a neutral Na atom interacting with a neutral S atom in vacuum (lowest-energy spin-unrestricted solution found) was studied in scalar-relativistic r2SCAN, where its excess of α over β electrons at an interatomic distance of 0.9 Å equals 1, its excess of α over β electrons at an interatomic distance of 1 Å equals 1, its excess of α over β electrons at an interatomic distance of 1.1 Å equals 1, its excess of α over β electrons at an interatomic distance of 1.2 Å equals 1, its excess of α over β electrons at an interatomic distance of 1.3 Å equals 1 and its excess of α over β electrons at an interatomic distance of 1.4 Å equals 1.